ωB97X-D3(BJ) predicts that the TS of the ligand exchange VCl4(g) + Al(C2H5)3(g) → V(C2H5)Cl3(g) + Al(C2H5)2Cl(g) (on the doublet potential energy surface) has a Al-Cl distance (forming bond) of 2.53 Å and a Al-Cl Mayer bond order (forming bond) of 0.28.
r2SCAN+rVV10 gives an unsupported 6-cation-layer (001) slab cleaved from ferroelectric o-HfO2 (Pca21) (c as the polar axis, each termination takes up 2 H2O per cell of area 26 Å², terminations named for their as-cleaved polarity) (remark: not checked against measurements; the film left that phase as it relaxed, and what it became depends on the search) an excess energy per surface area (mean of both faces, relative to the crystal and free H2O at 0 K) of -0.117 J/m² and an energy relative to the bulk monoclinic (P21/c) phase and free H2O at 0 K of 12.9 meV per cation.
DFT-LDA gives polar orthorhombic (Pca21) Hf0.25Zr0.75O2 with Sr on 6.25% of the cation sites and compensating vacancies on 3.12% of the O sites (stress-free, one quasi-random Zr23Hf7Sr2O62 cell, single domain, axis 1 the long one and 3 along the polarization as counted from fluorite) (remark: not checked against measurements) a piezoelectric constant d33 of -3.7 pm/V, a piezoelectric constant d31 of 0.9 pm/V, a piezoelectric constant d32 of -4.5 pm/V, a piezoelectric constant d15 of -1.9 pm/V, a piezoelectric constant d24 of 7.2 pm/V and a piezoelectric constant d33,f of a clamped film (along c) of -4.88 pm/V.
r2SCAN with semicore states gives a Ga atom (bonded to 4 O at 1.81 to 1.85 Å) in amorphous In-Ga-Zn-O (In:Ga:Zn = 1:4:1) (undefected host, quenched structure no. 3) (remark: such values missed their lab check; a learned potential made the glass; the sign means little, as η is near 1) a quadrupole coupling C_Q of ⁷¹Ga of 8.8 MHz.
r2SCAN meta-GGA gives Ga on As's site next to O on As's site in zinc-blende GaAs in F-43m (charge +1, C1 symmetry, atom: the defect's O, with 3 Ga as neighbours) (remark: the ground state's spin is unsure; a nearby empty level may soften the modes too much; the cell may be too small) a single-atom (Einstein) wavenumber (stiffest axis, with all other atoms held) of 427 cm-1, a single-atom (Einstein) wavenumber (middle axis, with all other atoms held) of 393 cm-1 and a single-atom (Einstein) wavenumber (softest axis, with all other atoms held) of 247 cm-1.
HSE06 on r2SCAN geometries gives a hydroxyl's H at interstitial H (charge +1) in amorphous Ga-Zn mixed oxide with a molar Ga-to-Zn ratio of 1:1 (remark: such values missed their lab check, which had only other elements; a learned potential made the glass; some sites include a lasting rearrangement of the glass) a size of the quadrupole coupling C_Q of ²H (mean over the 9 sites where its O is bonded to 1 Ga and 2 Zn) of 0.214 MHz and a size of the quadrupole coupling C_Q of ²H (mean over the 5 sites where its O is bonded to 3 Zn) of 0.271 MHz.
r2SCAN+rVV10 gives one He atom in hydrogenated silicon-rich silicon nitride (SRN, a-SiN:H, H atomic fraction 13%) represented by Si52N56H16 (energetically preferred site in one glass model, centered 2.52 Å from the nearest atom of the unperturbed network, closest approach He–H at 2.56 Å) (remark: not checked against measurements; the glass is a bond-switching model) a solution energy (from the free gas, negative if bound) of -0.02 eV and a zero-point correction to the solution energy of 0.02 eV.
r2SCAN meta-GGA gives ZnTe in F-43m (under (111)[1-10] shear, all other stress components relaxed) a shear modulus (at small strain) of 20.1 GPa.
HISS predicts that H in an interstitial position complexed with Y incorporated on the Zr sublattice in ZrHfO4 in Pc (spin magnetic moments of 1 and 0 μB in charge states +1 and 0, respectively, metastable in charge state 0) (remark: the same atoms are lower as another defect; such values missed their lab check) has a relaxation energy (charge +1, from the geometry of charge 0) of 1.29 eV, a Huang Rhys factor (charge +1, from the geometry of charge 0) of 39, an effective phonon energy (charge +1, along the +1/0 configuration coordinate) of 28 meV, a relaxation energy (charge 0, from the geometry of charge +1) of 1.46 eV, a Huang Rhys factor (charge 0, from the geometry of charge +1) of 42 and an effective phonon energy (charge 0, along the +1/0 configuration coordinate) of 30 meV.
rev-vdW-DF2 predicts that Cl* on Si-terminated IrSi(011) (b < a < c) pre-covered with 7.6 Si nm⁻² (slab cell with a surface area of 1.57 nm²) (remark: the surface itself rearranges) has a shortest bond from adsorbate Cl to surface Si of 2.09 Å.
r2SCAN meta-GGA gives an O atom (bonded to 2 In and 1 Zn; to 2 In and 2 Zn without the defect; 3.19 Å from the defect) at an O vacancy (charge +2; the missing O was bonded to 2 In and 2 Zn; nearest metals Zn at 2.1 Å, In at 2.2 Å, In at 2.4 Å, Zn at 3.1 Å and In at 3.8 Å) in amorphous In-Ga-Zn-O (In:Ga:Zn = 3:1:1) (remark: such values missed their lab check; a learned potential made the glass) a quadrupole coupling C_Q of ¹⁷O of 4.20 MHz and a field-gradient asymmetry η of 0.35.
HSE06 on r2SCAN geometries predicts that an O atom (bonded to 2 In and 1 Ga; 3.52 Å from the defect) at an O vacancy holding two H (charge 0; as two H on metals; the missing O was bonded to 3 In; nearest metals In at 2.1 Å, In at 2.2 Å, In at 2.2 Å, In at 3.0 Å and In at 3.4 Å) in amorphous In-Ga-Zn-O (In:Ga:Zn = 4:1:1) (remark: such values missed their lab check; a learned potential made the glass) has a quadrupole coupling C_Q of ¹⁷O of 4.35 MHz.
LAK on r2SCAN geometries predicts that an In atom (bonded to 6 O; 3.83 Å from the defect) at an O vacancy (charge +2; the missing O was bonded to 2 In and 2 Zn; nearest metals Zn at 2.3 Å, In at 2.4 Å, In at 2.4 Å, Zn at 2.7 Å and In at 3.8 Å) in amorphous In-Zn mixed oxide with a molar In-to-Zn ratio of 5:1 (remark: such values missed their lab check, which had only other elements; a learned potential made the glass) has a quadrupole coupling C_Q of ¹¹⁵In of 182 MHz.
rev-vdW-DF2 gives the band of the torsion of OH bonded to Si (the lower in wavenumber of 2 such; one mode per cell) at the reacting site after the step O-H* + SiMe3(NEt2) → O-SiMe2(NEt2)* + CH4 on (101) surface of α-cristobalite SiO2 with 4.9 Q³ silanols/nm² (1.6 nm² per periodic cell) (remark: such values missed their lab check in r2SCAN+rVV10; the product may have lower forms; less sure, as it couples to atoms that were held) a harmonic wavenumber of 629 cm-1.
rev-vdW-DF2 predicts that Ir_Si in WSi2(112) (tetragonal phase, Si termination, depth 4.4 Å) has a height of Ir above the clean surface's top atoms of -4.23 Å, a displacement of Ir from the lattice site of 0.22 Å, a distance from Ir to the nearest Si of 2.54 Å, a distance from Ir to the nearest W of 2.55 Å, a Bader charge of Ir of -0.99 e and a largest displacement of a host atom of 0.26 Å.
HSE06 hybrid DFT predicts that interstitial H near the interface of amorphous SiO2 on β-Ga2O3(-201) (1.6 Å into the amorphous SiO2 from interface 2, bonded to 1 O at charge +1, bonded to 1 Ga at charge -1) (remark: one site in one model; its depth differs with its charge) has a net spin moment (charge state +1) of 0.00 μB, a length of the H atom's shortest bond, to O (charge state +1) of 0.969 Å and an intrinsic atomic orbital (IAO) charge of the H atom (charge state +1) of 0.41 e.